Task: estimate the r²SCAN result for HfMoNb intermetallic in #107.
Answer: density of states within about 0.2 eV of the Fermi energy 1.255 states/eV per atom, average vF 3.398 10⁵ m/s and relative total energy (P4/nmm phase taken as zero) -4.96 meV atom⁻¹

Q: What does r²SCAN give for LuAuO2 in R-3m?
A: The volume per atom is 15.7 Å³ per atom.

Task: estimate the r2SCAN+rVV10 result for silver nickel rhodium chloride (AgNiRhCl6) in #162 (using the KNiRhCl6 cell parameters).
Answer: maximum spin magnetic moment on a single atom 1.561 μ_B

Q: What does GGA-PBEsol give for MnPtPd2 intermetallic in #123?
A: The mass per unit volume is 13.44 g/cm^3, the ⟨dNN⟩ is 2.718 Å, the unit cell dimension a is 3.843 Å, the cell length c is 3.871 Å and the average of the 12 shortest interatomic distances from the Pd site is 2.724 Å.

Task: estimate the r2SCAN+D3(BJ) result for Ca6SO2I6 in #162.
Answer: volume per atom 28.6 Å³ per atom

Q: What does GGA-PBEsol give for titanium platinum nickel silicide (TiPtNi2Si4) in #6 (uniaxially strained by -2% along [001])?
A: The theoretical E_gap is 0.00 eV.

Task: estimate the SevenNet-l3i5 (machine-learned potential) result for FeNi4Zn3 intermetallic in #123.
Answer: ΔHf -0.20 eV/atom

Task: estimate the r2SCAN-L result for U2N2Se in #164.
Answer: magnetic moment 0.80 Bohr magnetons per atom